Calculated properties

r2SCAN gives an In atom (bonded to 5 O; 3.77 Å from the defect) at an O vacancy holding one H (charge +1; as H on metal; the missing O was bonded to 1 In and 3 Zn; nearest metals Zn at 1.9 Å, In at 1.9 Å, Zn at 2.0 Å, Zn at 3.1 Å and Zn at 3.2 Å) in low-density a-InGaZnO4 model with ρ = 4.75 g·cm⁻³ (remark: such values missed their lab check, which had only other elements; a learned potential made the glass) a quadrupole coupling C_Q of ¹¹⁵In of -92 MHz and a field-gradient asymmetry η of 0.54.